Ni in Fm-3m, free-standing 1.84 nm thick (110) film, 15 atomic layers
functional: RPBE on rescaled PBEsol geometries
max. site magnetic moment: 0.77 Bohr magnetons
minimum local magnetic moment (negative if antiparallel to the largest): 0.63 Bohr magnetons
summed site magnetic moments Σm_i per 15-atom cell: 10.05 Bohr magnetons

HfCl3F + HF → HfCl2F2 + HCl protolysis transition state in the gas phase, singlet reaction channel
functional: ωB97X-D3(BJ)
forming H–Cl bond length: 1.51 Å
MBO of the forming H–Cl bond: 0.55

cleavage of iodine from surface-bound AlHI2, with AlHI and I both staying adsorbed, on Ni2Al3(10-11) terminated by aluminum
functional: rev-vdW-DF2
remark: this method puts whole depositions too far uphill
reaction energy E_rxn, non-interacting separate adsorbates: -0.14 eV

gold (100) surface, bare before adsorption, with 8.9 × 10¹⁴ S atoms/cm² adsorbed, reaction H2S(g) → S(surface) + H2(g), A = 1.34 nm² per surface cell
functional: rev-vdW-DF2//r2SCAN+rVV10
remark: r2SCAN+rVV10 missed its lab check; a rebuilt layer, which a real surface needn't reach
mean ΔE_rxn from zero up to this coverage: -0.23 eV

an extra F atom in amorphous Ti42Si8N50, mean over cells, no tunneling
functional: r2SCAN + harmonic transition-state theory
remark: not checked against measurements; a most stable site has a host atom moved to another place, and a lower one may have been missed; mostly host atoms move at a saddle, so the prefactor is poor; for H in metallic glasses such barriers are mostly above the measured ones; a learned potential made the glass; may be off by several orders of magnitude
log₁₀ D (D in m²/s) at 25 °C: -55.8
log₁₀ D (D in m²/s) at 100 °C: -46.0
log₁₀ D (D in m²/s) at 400 °C: -28.6

reaction Ni(CH2CHCH2)(Cp)* → Ni(CH2CHCH)(Cp)* + H* on Si-terminated NiSi2(111) precovered with 7.8 Cl per nm², lateral cell area: 1.15 nm²
functional: RPBE//rev-vdW-DF2
remark: the surface itself rearranges; the layer rearranges into a higher form than its reference, and a lower one may exist; it binds differently on the clean surface
difference in gas-referenced transition-state energy between the covered and clean surfaces (covered − clean): 2.33 eV

4H-silicon carbide, Sc_Si-Mg_Si pair, 4H phase, net charge +1, total spin 2, silicon h site and silicon k site, approximate point group Cs
functional: HSE06
remark: such values missed their lab check; the ground state is unsure; not corrected for spin contamination; values under 150 MHz may be the supercell's
ZFS parameter D (spin-spin only): -402 MHz
magnitude of the zero-field splitting parameter E (spin-spin contribution only): 73 MHz

In-Zn-O in the amorphous phase (In:Zn at. ratio 5:1), O atom (bonded to 2 In and 2 Zn; 3.25 Å from the defect) at an O vacancy (charge +2; the missing O was bonded to 2 In and 2 Zn; nearest metals Zn at 2.3 Å, In at 2.4 Å, In at 2.4 Å, Zn at 2.7 Å and In at 3.8 Å)
functional: LAK on r2SCAN geometries
remark: such values missed their lab check; a learned potential made the glass
nuclear quadrupole coupling constant C_Q of ¹⁷O: 1.25 MHz